First-principles data

* amorphous mixed oxide of indium, gallium and zinc in the atomic proportions 10:1:1, O atom (neighbours Zn at 1.91 Å (which has 4 O), In at 2.13 Å (6 O), In at 2.21 Å (5 O), In at 2.50 Å (6 O)), undefected host, quenched structure no. 7, broadening width 1 eV, energies corrected to reproduce the experimental peak in ZnO: r²SCAN with half a core hole (remark: such values missed their lab check; a learned potential made the glass) onset energy of the oxygen K-edge NEXAFS spectrum at the 0.25 Mb level 531.01 eV, E_centroid (O K-edge XAS, 528–548 eV) 538.42 eV, photon energy of the 1st of 2 absorption maxima at the oxygen K edge 533.3 eV, position of the 2nd of 2 oxygen K-edge absorption peaks 538.8 eV
* In2O3 (amorphous), O atom (of those within 4 Å) whose 1s level changes most at an O vacancy (charge +2): r²SCAN with a full core hole (remark: such values missed their lab check; a learned potential made the glass; some sites aren't minima in HSE06; some sites include a lasting rearrangement of the glass) mean O K-edge absorption onset over 29 sites (cross-section threshold 0.25 Mb, 1 eV broadening, calibrated to the measured ZnO peak) 531.21 eV, lowest O K-edge XAS onset energy among 29 sites (at a cross section of 0.25 Mb, broadened by 1 eV, aligned to the experimental ZnO peak) 530.61 eV, highest O K-edge XAS onset energy among 29 sites (at a cross section of 0.25 Mb, broadened by 1 eV, aligned to the experimental ZnO peak) 532.05 eV, 1σ dispersion in the onset position of the oxygen K absorption edge over 29 sites 0.36 eV, mean O K-edge NEXAFS onset of the 17 sites having 3 In as bonded neighbours (threshold of 0.25 Mb, spectra broadened by 1 eV and calibrated to the experimental peak of ZnO) 531.13 eV, mean O K-edge NEXAFS onset of the 11 sites having 4 In as bonded neighbours (threshold of 0.25 Mb, spectra broadened by 1 eV and calibrated to the experimental peak of ZnO) 531.30 eV
* amorphous In-Ga-Zn oxide (In:Ga:Zn = 3:1:1), O atom (neighbours Ga at 2.09 Å (which has 5 O), In at 2.18 Å (5 O), In at 2.18 Å (6 O), Zn at 2.29 Å (4 O), In at 2.29 Å (6 O)), defect-free, quenched sample 7, 1 eV broadening, energy scale calibrated to ZnO's measured peak: r²SCAN with a full core hole (remark: such values missed their lab check; a learned potential made the glass) onset energy of the oxygen K-edge NEXAFS spectrum at the 0.25 Mb level 532.08 eV, E_centroid (O K-edge XAS, 528–548 eV) 538.53 eV, photon energy of the 1st of 4 absorption maxima at the oxygen K edge 534.5 eV, position of the 2nd of 4 oxygen K-edge absorption peaks 537.8 eV, O K-edge XAS peak energy E_peak (3rd of 4) 540.3 eV, X-ray absorption peak energy Ep (O K edge, 4th of 4 peaks) 544.2 eV
* a-InZnO (In:Zn = 5:1), O atom (neighbours Zn at 2.04 Å (which has 4 O), In at 2.07 Å (5 O), In at 2.16 Å (6 O), In at 2.52 Å (6 O); 2.38 Å from the defect) at an O vacancy (charge +2; the missing O was bonded to 4 In; nearest metals In at 2.4 Å, In at 2.4 Å, In at 2.5 Å, In at 2.6 Å and Zn at 3.7 Å), broadened by 1 eV, energy scale aligned to the experimental peak of ZnO: r²SCAN with a full core hole (remark: such values missed their lab check; a learned potential made the glass) onset energy of the oxygen K-edge NEXAFS spectrum at the 0.25 Mb level 531.04 eV, E_centroid (O K-edge XAS, 528–548 eV) 538.40 eV, photon energy of the 1st of 4 absorption maxima at the oxygen K edge 532.9 eV, position of the 2nd of 4 oxygen K-edge absorption peaks 535.5 eV, O K-edge XAS peak energy E_peak (3rd of 4) 539.8 eV, X-ray absorption peak energy Ep (O K edge, 4th of 4 peaks) 544.8 eV
* amorphous mixed oxide of indium, gallium and zinc in the atomic proportions 2:3:1, O atom (of a hydroxyl; neighbours Ga at 1.86 Å (which has 4 O), In at 2.11 Å (6 O); H at 1.023 Å; 1.02 Å from the defect) at interstitial H (charge +1; as a hydroxyl; nearest metals Ga at 2.3 Å, In at 2.6 Å, In at 2.7 Å, In at 2.9 Å and In at 2.9 Å), broadened by 1 eV, energy scale aligned to the experimental peak of ZnO: r²SCAN with half a core hole (remark: such values missed their lab check; a learned potential made the glass) onset energy of the oxygen K-edge NEXAFS spectrum at the 0.25 Mb level 533.31 eV, E_centroid (O K-edge XAS, 528–548 eV) 540.48 eV, photon energy of the 1st of 3 absorption maxima at the oxygen K edge 534.7 eV, position of the 2nd of 3 oxygen K-edge absorption peaks 537.3 eV, O K-edge XAS peak energy E_peak (3rd of 3) 541.7 eV
* a-InGaO (In:Ga = 2:1), O atom (neighbours In at 2.12 Å (which has 5 O), In at 2.20 Å (6 O), In at 2.31 Å (6 O), In at 2.33 Å (5 O)), undefected host, quenched structure no. 1, broadening width 1 eV, energies corrected to reproduce the experimental peak in ZnO: LAK with a full core hole on r²SCAN geometries (remark: such values missed their lab check; a learned potential made the glass) onset energy of the oxygen K-edge NEXAFS spectrum at the 0.25 Mb level 531.49 eV, E_centroid (O K-edge XAS, 528–548 eV) 538.20 eV, photon energy of the 1st of 3 absorption maxima at the oxygen K edge 533.0 eV, position of the 2nd of 3 oxygen K-edge absorption peaks 536.8 eV, O K-edge XAS peak energy E_peak (3rd of 3) 545.6 eV
* a-InZnO (In:Zn = 2:1), O atom (neighbours Zn at 1.97 Å (which has 4 O), Zn at 1.97 Å (4 O), In at 2.17 Å (6 O), In at 2.30 Å (6 O)), undefected host, quenched structure no. 2, broadening width 1 eV, energies corrected to reproduce the experimental peak in ZnO: r²SCAN with half a core hole (remark: such values missed their lab check; a learned potential made the glass) onset energy of the oxygen K-edge NEXAFS spectrum at the 0.25 Mb level 531.84 eV, E_centroid (O K-edge XAS, 528–548 eV) 538.59 eV, photon energy of the 1st of 3 absorption maxima at the oxygen K edge 534.2 eV, position of the 2nd of 3 oxygen K-edge absorption peaks 538.2 eV, O K-edge XAS peak energy E_peak (3rd of 3) 544.8 eV
* amorphous InGaZnO4 cooled from the melt at 270 K/ps, O atom (neighbours Zn at 2.07 Å (which has 4 O), In at 2.12 Å (6 O), In at 2.15 Å (6 O), In at 2.17 Å (5 O)), undefected host, quenched structure no. 5, broadening width 1 eV, energies corrected to reproduce the experimental peak in ZnO: LAK with a full core hole on r²SCAN geometries (remark: such values missed their lab check; a learned potential made the glass) onset energy of the oxygen K-edge NEXAFS spectrum at the 0.25 Mb level 531.70 eV, E_centroid (O K-edge XAS, 528–548 eV) 538.29 eV, photon energy of the 1st of 3 absorption maxima at the oxygen K edge 533.7 eV, position of the 2nd of 3 oxygen K-edge absorption peaks 537.2 eV, O K-edge XAS peak energy E_peak (3rd of 3) 539.9 eV
* a-InGaO (In:Ga = 3:1), O atom (neighbours In at 2.06 Å (which has 6 O), In at 2.06 Å (5 O), In at 2.17 Å (6 O)), undefected host, quenched structure no. 8, broadening width 1 eV, energies corrected to reproduce the experimental peak in ZnO: r²SCAN with half a core hole (remark: such values missed their lab check; a learned potential made the glass) onset energy of the oxygen K-edge NEXAFS spectrum at the 0.25 Mb level 531.27 eV, E_centroid (O K-edge XAS, 528–548 eV) 538.59 eV, photon energy of the 1st of 2 absorption maxima at the oxygen K edge 533.4 eV, position of the 2nd of 2 oxygen K-edge absorption peaks 539.5 eV
* a-GaZnO (Ga:Zn = 1:2), O atom (neighbours Ga at 1.84 Å (which has 4 O), Zn at 1.91 Å (3 O), Zn at 1.92 Å (4 O); 3.41 Å from the defect) at an O vacancy (charge +2; the missing O was bonded to 1 Ga and 3 Zn; nearest metals Zn at 2.3 Å, Zn at 2.8 Å, Zn at 3.3 Å, Zn at 3.3 Å and Zn at 3.6 Å), broadened by 1 eV, energy scale aligned to the experimental peak of ZnO: r²SCAN with a full core hole (remark: such values missed their lab check; a learned potential made the glass; includes a lasting rearrangement of the glass) onset energy of the oxygen K-edge NEXAFS spectrum at the 0.25 Mb level 532.29 eV, E_centroid (O K-edge XAS, 528–548 eV) 538.83 eV, photon energy of the 1st of 4 absorption maxima at the oxygen K edge 534.3 eV, position of the 2nd of 4 oxygen K-edge absorption peaks 538.3 eV, O K-edge XAS peak energy E_peak (3rd of 4) 543.6 eV, X-ray absorption peak energy Ep (O K edge, 4th of 4 peaks) 547.0 eV
* amorphous Ga-Zn oxide (Ga:Zn = 1:1), O atom (neighbours Ga at 1.88 Å (which has 4 O), Zn at 1.94 Å (4 O), Zn at 1.95 Å (4 O), Ga at 2.32 Å (5 O)), defect-free, quenched sample 5, 1 eV broadening, energy scale calibrated to ZnO's measured peak: r²SCAN with a full core hole (remark: such values missed their lab check; a learned potential made the glass) onset energy of the oxygen K-edge NEXAFS spectrum at the 0.25 Mb level 532.50 eV, E_centroid (O K-edge XAS, 528–548 eV) 538.86 eV, photon energy of the 1st of 3 absorption maxima at the oxygen K edge 534.3 eV, position of the 2nd of 3 oxygen K-edge absorption peaks 540.5 eV, O K-edge XAS peak energy E_peak (3rd of 3) 543.1 eV
* amorphous mixed oxide of indium, gallium and zinc in the atomic proportions 5:1:6, O atom (of those within 4 Å) whose 1s level changes most at an O vacancy (charge +2): r²SCAN with a full core hole (remark: such values missed their lab check; a learned potential made the glass; some sites aren't minima in HSE06; some sites include a lasting rearrangement of the glass) 5-site average of the K-shell photoabsorption threshold Eth of O in a coordination environment of 1 In, 1 Ga and 2 Zn (0.25 Mb crossing, 1 eV smearing, calibrated to the experimental ZnO peak position) 531.72 eV, mean O K-edge leading-edge position at 0.25 Mb for the 5 sites with 1 In and 3 Zn in the first coordination shell (1 eV broadening, calibrated to the experimental ZnO peak position) 531.62 eV, centre of gravity of the oxygen K-edge absorption spectrum over 528–548 eV, with 1 eV broadening and calibration to the measured peak of ZnO, averaged across 28 sites 538.36 eV, centroid energy Ec of the O K-edge X-ray absorption spectrum (integration window 528–548 eV, 1 eV broadening, measured ZnO peak as energy calibrant, smallest value for 28 sites) 537.74 eV, centroid energy Ec of the O K-edge X-ray absorption spectrum (integration window 528–548 eV, 1 eV broadening, measured ZnO peak as energy calibrant, largest value for 28 sites) 538.98 eV, 1σ width of the distribution of O K-edge spectral centroids over 28 absorbing sites 0.26 eV
* a-InGaO (In:Ga = 1:2), O atom (neighbours Ga at 1.91 Å (which has 4 O), Ga at 1.93 Å (5 O), In at 2.05 Å (5 O); 1.44 Å from the defect) at an O vacancy (charge +2; the missing O was bonded to 1 In and 2 Ga; nearest metals Ga at 1.7 Å, Ga at 2.0 Å, In at 2.5 Å, Ga at 3.0 Å and Ga at 3.0 Å), broadened by 1 eV, energy scale aligned to the experimental peak of ZnO: LAK with a full core hole on r²SCAN geometries (remark: such values missed their lab check; a learned potential made the glass) onset energy of the oxygen K-edge NEXAFS spectrum at the 0.25 Mb level 532.24 eV, E_centroid (O K-edge XAS, 528–548 eV) 538.59 eV, photon energy of the 1st of 4 absorption maxima at the oxygen K edge 534.3 eV, position of the 2nd of 4 oxygen K-edge absorption peaks 536.6 eV, O K-edge XAS peak energy E_peak (3rd of 4) 539.2 eV, X-ray absorption peak energy Ep (O K edge, 4th of 4 peaks) 546.2 eV
* amorphous In-Ga-Zn oxide (In:Ga:Zn = 1:3:2), O atom (neighbours Zn at 1.91 Å (which has 4 O), Zn at 1.93 Å (4 O), Zn at 2.01 Å (4 O), Ga at 2.23 Å (5 O)), defect-free, quenched sample 5, 1 eV broadening, energy scale calibrated to ZnO's measured peak: r²SCAN with a full core hole (remark: such values missed their lab check; a learned potential made the glass) onset energy of the oxygen K-edge NEXAFS spectrum at the 0.25 Mb level 531.92 eV, E_centroid (O K-edge XAS, 528–548 eV) 538.81 eV, photon energy of the 1st of 2 absorption maxima at the oxygen K edge 534.4 eV, position of the 2nd of 2 oxygen K-edge absorption peaks 540.3 eV
* amorphous mixed oxide of indium, gallium and zinc in the atomic proportions 5:1:3, O atom (neighbours Zn at 2.03 Å (which has 5 O), Zn at 2.06 Å (5 O), In at 2.08 Å (5 O), In at 2.32 Å (5 O)), undefected host, quenched structure no. 6, broadening width 1 eV, energies corrected to reproduce the experimental peak in ZnO: r²SCAN with half a core hole (remark: such values missed their lab check; a learned potential made the glass) onset energy of the oxygen K-edge NEXAFS spectrum at the 0.25 Mb level 531.18 eV, E_centroid (O K-edge XAS, 528–548 eV) 538.64 eV, photon energy of the 1st of 5 absorption maxima at the oxygen K edge 533.8 eV, position of the 2nd of 5 oxygen K-edge absorption peaks 537.3 eV, O K-edge XAS peak energy E_peak (3rd of 5) 539.2 eV, X-ray absorption peak energy Ep (O K edge, 4th of 5 peaks) 542.4 eV
* amorphous mixed oxide of indium, gallium and zinc in the atomic proportions 2:1:3, O atom (neighbours Zn at 1.92 Å (which has 4 O), Zn at 1.94 Å (4 O), Zn at 1.97 Å (5 O), Zn at 1.98 Å (4 O)), undefected host, quenched structure no. 7, broadening width 1 eV, energies corrected to reproduce the experimental peak in ZnO: LAK with a full core hole on r²SCAN geometries (remark: such values missed their lab check; a learned potential made the glass) onset energy of the oxygen K-edge NEXAFS spectrum at the 0.25 Mb level 531.98 eV, E_centroid (O K-edge XAS, 528–548 eV) 538.96 eV, photon energy of the 1st of 3 absorption maxima at the oxygen K edge 534.0 eV, position of the 2nd of 3 oxygen K-edge absorption peaks 537.9 eV, O K-edge XAS peak energy E_peak (3rd of 3) 539.6 eV
* a-InGaO (In:Ga = 1:1), O atom (neighbours Ga at 1.89 Å (which has 4 O), Ga at 1.89 Å (4 O), Ga at 1.98 Å (5 O)), undefected host, quenched structure no. 7, broadening width 1 eV, energies corrected to reproduce the experimental peak in ZnO: r²SCAN with a full core hole (remark: such values missed their lab check; a learned potential made the glass) onset energy of the oxygen K-edge NEXAFS spectrum at the 0.25 Mb level 532.55 eV, E_centroid (O K-edge XAS, 528–548 eV) 538.51 eV, photon energy of the 1st of 2 absorption maxima at the oxygen K edge 535.3 eV, position of the 2nd of 2 oxygen K-edge absorption peaks 540.0 eV
* amorphous In-Ga-Zn oxide (In:Ga:Zn = 4:2:3), O atom (neighbours Ga at 1.82 Å (which has 4 O), Ga at 1.96 Å (5 O), In at 2.09 Å (5 O)), defect-free, quenched sample 5, 1 eV broadening, energy scale calibrated to ZnO's measured peak: LAK with a full core hole on r²SCAN geometries (remark: such values missed their lab check; a learned potential made the glass) onset energy of the oxygen K-edge NEXAFS spectrum at the 0.25 Mb level 532.15 eV, E_centroid (O K-edge XAS, 528–548 eV) 538.44 eV, photon energy of the 1st of 2 absorption maxima at the oxygen K edge 534.9 eV, position of the 2nd of 2 oxygen K-edge absorption peaks 538.5 eV
* amorphous mixed oxide of indium, gallium and zinc in the atomic proportions 2:1:1, O atom (neighbours Zn at 1.98 Å (which has 4 O), In at 2.11 Å (6 O), In at 2.18 Å (6 O), In at 2.19 Å (5 O); 2.28 Å from the defect) at an O vacancy (charge +2; the missing O was bonded to 3 In and 1 Zn; nearest metals In at 2.2 Å, In at 2.4 Å, In at 2.4 Å, Zn at 2.9 Å and Ga at 3.5 Å), broadened by 1 eV, energy scale aligned to the experimental peak of ZnO: r²SCAN with half a core hole (remark: such values missed their lab check; a learned potential made the glass; includes a lasting rearrangement of the glass) onset energy of the oxygen K-edge NEXAFS spectrum at the 0.25 Mb level 531.92 eV, E_centroid (O K-edge XAS, 528–548 eV) 538.56 eV, photon energy of the 1st of 2 absorption maxima at the oxygen K edge 533.9 eV, position of the 2nd of 2 oxygen K-edge absorption peaks 539.3 eV
* a-GaZnO (Ga:Zn = 1:5), O atom (neighbours Zn at 1.88 Å (which has 3 O), Zn at 1.96 Å (4 O), Zn at 2.00 Å (4 O), Zn at 2.08 Å (4 O)), undefected host, quenched structure no. 4, broadening width 1 eV, energies corrected to reproduce the experimental peak in ZnO: r²SCAN with a full core hole (remark: such values missed their lab check; a learned potential made the glass) onset energy of the oxygen K-edge NEXAFS spectrum at the 0.25 Mb level 532.02 eV, E_centroid (O K-edge XAS, 528–548 eV) 538.67 eV, photon energy of the 1st of 4 absorption maxima at the oxygen K edge 534.8 eV, position of the 2nd of 4 oxygen K-edge absorption peaks 537.4 eV, O K-edge XAS peak energy E_peak (3rd of 4) 541.6 eV, X-ray absorption peak energy Ep (O K edge, 4th of 4 peaks) 545.4 eV
* a-InZnO (In:Zn = 1:5), O atom (neighbours Zn at 1.98 Å (which has 4 O), Zn at 1.98 Å (5 O), Zn at 2.10 Å (4 O), In at 2.22 Å (5 O)), undefected host, quenched structure no. 1, broadening width 1 eV, energies corrected to reproduce the experimental peak in ZnO: r²SCAN with a full core hole (remark: such values missed their lab check; a learned potential made the glass) onset energy of the oxygen K-edge NEXAFS spectrum at the 0.25 Mb level 531.85 eV, E_centroid (O K-edge XAS, 528–548 eV) 538.49 eV, photon energy of the 1st of 3 absorption maxima at the oxygen K edge 534.2 eV, position of the 2nd of 3 oxygen K-edge absorption peaks 540.5 eV, O K-edge XAS peak energy E_peak (3rd of 3) 543.1 eV
* amorphous mixed oxide of indium, gallium and zinc in the atomic proportions 1:1:4, O atom (neighbours Ga at 1.96 Å (which has 4 O), Zn at 1.97 Å (4 O), Zn at 2.14 Å (4 O), Zn at 2.14 Å (4 O); 1.78 Å from the defect) at an O vacancy (charge +2; the missing O was bonded to 1 Ga and 3 Zn; nearest metals Ga at 1.8 Å, Zn at 2.0 Å, Zn at 2.3 Å, Zn at 2.5 Å and Ga at 2.9 Å), broadened by 1 eV, energy scale aligned to the experimental peak of ZnO: r²SCAN with half a core hole (remark: such values missed their lab check; a learned potential made the glass) onset energy of the oxygen K-edge NEXAFS spectrum at the 0.25 Mb level 531.81 eV, E_centroid (O K-edge XAS, 528–548 eV) 538.55 eV, photon energy of the 1st of 3 absorption maxima at the oxygen K edge 534.7 eV, position of the 2nd of 3 oxygen K-edge absorption peaks 537.2 eV, O K-edge XAS peak energy E_peak (3rd of 3) 539.6 eV
* amorphous mixed oxide of indium, gallium and zinc in the atomic proportions 3:2:1, O atom (neighbours Ga at 1.81 Å (which has 4 O), Zn at 2.05 Å (5 O), In at 2.38 Å (6 O)), undefected host, quenched structure no. 2, broadening width 1 eV, energies corrected to reproduce the experimental peak in ZnO: LAK with a full core hole on r²SCAN geometries (remark: such values missed their lab check; a learned potential made the glass) onset energy of the oxygen K-edge NEXAFS spectrum at the 0.25 Mb level 531.46 eV, E_centroid (O K-edge XAS, 528–548 eV) 538.15 eV, photon energy of the 1st of 2 absorption maxima at the oxygen K edge 534.5 eV, position of the 2nd of 2 oxygen K-edge absorption peaks 545.7 eV
* amorphous mixed oxide of indium, gallium and zinc in the atomic proportions 4:1:1, O atom (neighbours Ga at 1.85 Å (which has 4 O), In at 2.06 Å (5 O), In at 2.14 Å (5 O); 2.33 Å from the defect) at an O vacancy (charge +2; the missing O was bonded to 2 In and 1 Ga; nearest metals In at 2.5 Å, Ga at 2.6 Å, In at 2.6 Å, In at 3.2 Å and In at 3.5 Å), broadened by 1 eV, energy scale aligned to the experimental peak of ZnO: LAK with a full core hole on r²SCAN geometries (remark: such values missed their lab check; a learned potential made the glass) onset energy of the oxygen K-edge NEXAFS spectrum at the 0.25 Mb level 531.96 eV, E_centroid (O K-edge XAS, 528–548 eV) 538.35 eV, photon energy of the 1st of 3 absorption maxima at the oxygen K edge 533.5 eV, position of the 2nd of 3 oxygen K-edge absorption peaks 538.4 eV, O K-edge XAS peak energy E_peak (3rd of 3) 544.1 eV
* a-InZnO (In:Zn = 1:1), O atom (of a hydroxyl; neighbours In at 2.07 Å (which has 5 O), In at 2.30 Å (6 O), In at 2.47 Å (6 O); H at 1.010 Å; 1.01 Å from the defect) at interstitial H (charge +1; as a hydroxyl; nearest metals In at 2.6 Å, Zn at 2.6 Å, In at 2.6 Å, In at 2.7 Å and In at 3.2 Å), broadened by 1 eV, energy scale aligned to the experimental peak of ZnO: LAK with a full core hole on r²SCAN geometries (remark: such values missed their lab check; a learned potential made the glass) onset energy of the oxygen K-edge NEXAFS spectrum at the 0.25 Mb level 532.46 eV, E_centroid (O K-edge XAS, 528–548 eV) 539.66 eV, photon energy of the 1st of 3 absorption maxima at the oxygen K edge 535.6 eV, position of the 2nd of 3 oxygen K-edge absorption peaks 539.9 eV, O K-edge XAS peak energy E_peak (3rd of 3) 541.7 eV
* amorphous mixed oxide of indium, gallium and zinc in the atomic proportions 2:1:2, O atom (neighbours Zn at 1.96 Å (which has 5 O), Zn at 1.99 Å (5 O), In at 2.11 Å (6 O), In at 2.25 Å (6 O)), undefected host, quenched structure no. 7, broadening width 1 eV, energies corrected to reproduce the experimental peak in ZnO: LAK with a full core hole on r²SCAN geometries (remark: such values missed their lab check; a learned potential made the glass) onset energy of the oxygen K-edge NEXAFS spectrum at the 0.25 Mb level 531.89 eV, E_centroid (O K-edge XAS, 528–548 eV) 538.80 eV, photon energy of the 1st of 4 absorption maxima at the oxygen K edge 533.5 eV, position of the 2nd of 4 oxygen K-edge absorption peaks 536.7 eV, O K-edge XAS peak energy E_peak (3rd of 4) 538.7 eV, X-ray absorption peak energy Ep (O K edge, 4th of 4 peaks) 545.9 eV
* amorphous mixed oxide of indium, gallium and zinc in the atomic proportions 1:2:1, hydroxyl's O at interstitial H (charge +1): r²SCAN with half a core hole (remark: such values missed their lab check; a learned potential made the glass; some sites include a lasting rearrangement of the glass) mean O K-edge absorption onset over 32 sites (cross-section threshold 0.25 Mb, 1 eV broadening, calibrated to the measured ZnO peak) 534.03 eV, lowest O K-edge XAS onset energy among 32 sites (at a cross section of 0.25 Mb, broadened by 1 eV, aligned to the experimental ZnO peak) 533.11 eV, highest O K-edge XAS onset energy among 32 sites (at a cross section of 0.25 Mb, broadened by 1 eV, aligned to the experimental ZnO peak) 534.84 eV, 1σ dispersion in the onset position of the oxygen K absorption edge over 32 sites 0.53 eV, mean O K-edge NEXAFS onset of the 8 sites having 2 Ga as bonded neighbours (threshold of 0.25 Mb, spectra broadened by 1 eV and calibrated to the experimental peak of ZnO) 534.53 eV, mean O K-edge leading-edge position at 0.25 Mb for the 5 sites with 1 Ga and 1 Zn in the first coordination shell (1 eV broadening, calibrated to the experimental ZnO peak position) 534.22 eV
* Ga2O3 (amorphous), O atom (neighbours Ga at 1.82 Å (which has 4 O), Ga at 1.84 Å (5 O), Ga at 2.34 Å (4 O); 2.8 Å from the defect) at an O vacancy (charge 0; the missing O was bonded to 3 Ga; nearest metals Ga at 1.7 Å, Ga at 1.7 Å, Ga at 2.1 Å, Ga at 3.1 Å and Ga at 3.2 Å), broadened by 1 eV, energy scale aligned to the experimental peak of ZnO: r²SCAN with a full core hole (remark: such values missed their lab check; a learned potential made the glass) onset energy of the oxygen K-edge NEXAFS spectrum at the 0.25 Mb level 532.05 eV, E_centroid (O K-edge XAS, 528–548 eV) 538.27 eV, photon energy of the 1st of 3 absorption maxima at the oxygen K edge 534.0 eV, position of the 2nd of 3 oxygen K-edge absorption peaks 537.3 eV, O K-edge XAS peak energy E_peak (3rd of 3) 540.0 eV
* a-GaZnO (Ga:Zn = 5:1), mean spectrum of 8 random O atoms, undefected host, quenched structure no. 8, broadening width 1 eV, energies corrected to reproduce the experimental peak in ZnO: LAK with a full core hole on r²SCAN geometries (remark: such values missed their lab check; a learned potential made the glass) onset energy of the oxygen K-edge NEXAFS spectrum at the 0.25 Mb level 532.74 eV, E_centroid (O K-edge XAS, 528–548 eV) 538.77 eV, O K-edge XAS peak position (only peak) 534.9 eV
* amorphous mixed oxide of indium, gallium and zinc in the atomic proportions 1:4:1, O atom (of a hydroxyl; neighbours Zn at 2.01 Å (which has 4 O), Ga at 2.01 Å (5 O); H at 0.966 Å; 0.97 Å from the defect) at interstitial H (charge +1; as a hydroxyl; nearest metals Ga at 2.4 Å, Ga at 2.4 Å, Zn at 2.4 Å, Ga at 2.8 Å and Zn at 3.1 Å), broadened by 1 eV, energy scale aligned to the experimental peak of ZnO: r²SCAN with a full core hole (remark: such values missed their lab check; a learned potential made the glass) onset energy of the oxygen K-edge NEXAFS spectrum at the 0.25 Mb level 533.53 eV, E_centroid (O K-edge XAS, 528–548 eV) 539.52 eV, photon energy of the 1st of 3 absorption maxima at the oxygen K edge 535.6 eV, position of the 2nd of 3 oxygen K-edge absorption peaks 538.9 eV, O K-edge XAS peak energy E_peak (3rd of 3) 543.0 eV
* a-InZnO (In:Zn = 1:3), O atom (of those within 4 Å) whose 1s level changes most at an O vacancy (charge +2): LAK with a full core hole on r²SCAN geometries (remark: such values missed their lab check; a learned potential made the glass; some sites include a lasting rearrangement of the glass) mean O K-edge absorption onset over 34 sites (cross-section threshold 0.25 Mb, 1 eV broadening, calibrated to the measured ZnO peak) 531.47 eV, lowest O K-edge XAS onset energy among 34 sites (at a cross section of 0.25 Mb, broadened by 1 eV, aligned to the experimental ZnO peak) 530.71 eV, highest O K-edge XAS onset energy among 34 sites (at a cross section of 0.25 Mb, broadened by 1 eV, aligned to the experimental ZnO peak) 531.96 eV, 1σ dispersion in the onset position of the oxygen K absorption edge over 34 sites 0.28 eV, mean O K-edge leading-edge position at 0.25 Mb for the 8 sites with 2 In and 2 Zn in the first coordination shell (1 eV broadening, calibrated to the experimental ZnO peak position) 531.46 eV, mean O K-edge leading-edge position at 0.25 Mb for the 14 sites with 1 In and 3 Zn in the first coordination shell (1 eV broadening, calibrated to the experimental ZnO peak position) 531.63 eV
* amorphous mixed oxide of indium, gallium and zinc in the atomic proportions 2:2:1, O atom (of a hydroxyl; neighbours Zn at 1.99 Å (which has 4 O), In at 2.12 Å (6 O), In at 2.55 Å (6 O); H at 0.985 Å; 0.98 Å from the defect) at interstitial H (charge +1; as a hydroxyl; nearest metals Zn at 2.5 Å, Zn at 2.7 Å, Ga at 2.8 Å, In at 2.8 Å and In at 2.9 Å), broadened by 1 eV, energy scale aligned to the experimental peak of ZnO: LAK with a full core hole on r²SCAN geometries (remark: such values missed their lab check; a learned potential made the glass) onset energy of the oxygen K-edge NEXAFS spectrum at the 0.25 Mb level 533.45 eV, E_centroid (O K-edge XAS, 528–548 eV) 539.30 eV, O K-edge XAS peak position (only peak) 538.5 eV